{"compound": "pyrochlore Pt2In2O7", "method": "GW (G0W0@r2SCAN)", "computed minimum direct band gap [eV]": 3.63, "QP weight at the VBM": 0.76, "CBM quasiparticle weight Z": 0.81, "computed Eg^SOC [eV]": 3.42, "computed direct gap Eg,dir with spin-orbit coupling included [eV]": 3.42}
{"compound": "Bi6O8S", "space_group": "R-3", "method": "hybrid DFT (HSE06)", "computed minimum direct band gap [eV]": 3.18, "computed Eg^SOC [eV]": 2.64, "computed direct gap Eg,dir with spin-orbit coupling included [eV]": 2.95}
{"compound": "tetragonal PdAgAl2", "space_group": "P4/mmm", "method": "DFT (r2SCAN)", "CIE 1976 lightness": 79, "CIELAB a*": -1, "CIELAB b*": -1, "CIELAB chroma C*": 1}
{"compound": "rhombohedral ScAl3Ge3", "space_group": "R-3", "method": "DFT (r2SCAN)", "magnitude of the Al quadrupole coupling constant [MHz]": 1.83, "frequency of the uppermost Al NQR line [MHz]": 0.503, "electric field gradient Vzz at Ge [×10²¹ V/m²]": 5.13, "electric field gradient asymmetry η at the germanium nucleus": 0.80, "magnitude of the Ge quadrupole coupling constant [MHz]": 24.3, "frequency of the uppermost Ge NQR line [MHz]": 3.83}